Computed values

crystal & symmetry & case & functional & remark & highest zone-center phonon [cm⁻¹] \\
\hline
In3AuAs2Te2 & P-4m2 & at the lattice parameters of AgIn3As2Te2 & DFT-r2SCAN & without LO-TO splitting & 206 \\